Sc2CuN (No. 123) was studied in DFT-r2SCAN, where its ΔHf equals -1.15 eV per atom. Within DFT-r2SCAN, AgCu2AsS4 (No. 121) is found to have a r2SCAN-BTE κl ∥ a at room temperature of 1.34 W m⁻¹ K⁻¹, a r2SCAN lattice thermal conductivity κL in the b direction at room temperature from the phonon Boltzmann equation of 1.34 W m⁻¹ K⁻¹, a lattice thermal conductivity along the c axis at room temperature (BTE, r2SCAN) of 1.06 W m⁻¹ K⁻¹, a phonon mean free path at which the normalized cumulative κL reaches 0.5 (BTE with r2SCAN, T = 300 K) of 18.0 nm, a lattice contribution to the thermal conductivity at room temperature (directional average, single isotope per element, r2SCAN + BTE) of 1.25 W m⁻¹ K⁻¹ and a four-phonon scattering fraction for heat-carrying modes at room temperature from the Boltzmann transport equation with r2SCAN of 26.3 %. Within DFT-r2SCAN, Mg3MoAs2S2 (No. 194) is found to have a bulk modulus B0 of 94 GPa. Within DFT-HSE06, NbSI2 (No. 5) is found to have a calculated minimum direct energy gap of 1.36 eV. Within r²SCAN+rVV10, TaC (P63/mmc) is found to have a hyperbolic window width ΔE of 0.00 eV, a metric chroma (C*) of 8, a lightness L* of 80, a redness (a*) of -4, a color coordinate b* of 7 and a lowest plasma energy ħω_p over all polarisations of 3.31 eV. Within DFT-r2SCAN, pyrochlore AgSbO3 (remark: without LO-TO splitting) is found to have a highest optical phonon frequency at Γ of 818 cm⁻¹. CaPd6AgN (No. 216) was studied in DFT-r2SCAN, where its crystal density equals 9.72 g/cc, its atomisation energy per atom equals 4.01 eV per atom and its density of states at the Fermi energy equals 0.269 per eV per atom. Within DFT-HSE06, willemite (Zn2SiO4) is found to have a calculated band gap Eg of 4.83 eV. In experiments on it, the band gap is 5.4 eV (willemite). Al2O2Se (Cmc21) was studied in DFT-HSE06, where its calculated band gap Eg equals 3.02 eV. Within r²SCANh, ZnInAlGeN4 (No. 82) is found to have a magnetic moment per atom of 0.00 μB per atom. A (101)-oriented surface of Na2CuVO4 (No. 31) was studied in DFT-r2SCAN, where its surface formation energy equals 0.41 J m-2. Within DFT-r2SCAN, the (110) surface of Hf2ZrN (Cmmm) is found to have a surface formation energy of 2.18 J m-2. A (10-12)-oriented surface of OsBe (No. 187) was studied in DFT-r2SCAN, where its surface formation energy equals 2.73 J m-2. Ni3TaTe2 (Pnma) was studied in a learned potential, on a structure that the potential relaxed and DFT didn't, where its volume of the MLFF-optimized structure without DFT optimization equals 16.30 Å^3/atom, its E_f (MLIP energy and geometry, not DFT-relaxed) equals -0.187 eV per atom and its machine-learned force field energy above the hull of competing phases (MLFF-optimised geometry, not optimised by DFT) equals 181 meV per atom. hexagonal AgNiO2 (No. 194) was studied in DFT-r2SCAN, where its crystal density equals 7.29 g/cc, its energy above the convex hull of competing phases equals -44 meV per atom, its atomisation energy per atom equals 4.11 eV per atom and its density of states at the Fermi energy equals 0.38 per eV per atom. Within DFT-r2SCAN, MoTe (No. 176) is found to have a magnetic moment per atom of 0.00 μB per atom.